First-principles data

crystal; case; functional; remark; ¹⁷O NMR quadrupolar coupling parameter C_Q [MHz]
amorphous InGaZnO4; "O atom (bonded to 1 Ga and 2 Zn; 2.74 Å from the defect) at an O vacancy holding one H (charge -1; as H on metal; the missing O was bonded to 1 In, 1 Ga and 1 Zn; nearest metals Ga at 1.8 Å, Zn at 2.1 Å, In at 2.6 Å, Zn at 2.7 Å and Zn at 3.3 Å)"; LAK on r²SCAN geometries; "such values missed their lab check; a learned potential made the glass; it may ionize in a larger cell; metals trap two of the electrons, and in HSE06 such forms are almost never as stable as charge +1; includes a lasting rearrangement of the glass"; 2.72